clean CoSi$_{2}$(111) with the surface stacking sequence Si/Co/Si, F atom (in CF2; bonded to C; one of 2 alike) of reacted CF3 (split into CF2 (on Co and Si) and F (on Si)), adsorbate coverage of 0.91 per nm² by r²SCAN+rVV10 (remark: other products may be lower) => d_F-C 1.35 Å, height h above the top non-H atom of the adsorbate-free slab 2.1 Å
clean (100)-oriented TiN surface, F atom (bonded to C, and to Ti of the surface; one of 2 alike) of intact adsorbed CF3COOH, adsorbate coverage of 0.86 per nm² by r²SCAN+rVV10 (remark: at best metastable, as a reacted form is lower) => d_F-C 1.37 Å, bond length between adsorbate F and surface Ti 2.53 Å, height h above the top non-H atom of the adsorbate-free slab 2.3 Å
Ru(0001)-(2×2) with 0.25 ML of O in hcp sites, F atom (bonded to C; one of 6 alike) of intact adsorbed hexafluorobutadiene, adsorbate coverage of 0.99 per nm² by r²SCAN+rVV10 (remark: at best metastable, as a reacted form is lower; a bond of the surface opens) => d_F-C 1.38 Å, height h above the top non-H atom of the adsorbate-free slab 1.4 Å
amorphous SiO2 with 4.1 Si-CH3 per nm², F atom (in a molecule with no bond to the surface; bonded to C; one of 3 alike) of intact adsorbed CF3COOH, coverage 0.69 per nm² by r²SCAN+rVV10 (remark: one small patch, and a learned potential made the glass) => d_F-C 1.33 Å, height h above the top non-H atom of the adsorbate-free slab -0.9 Å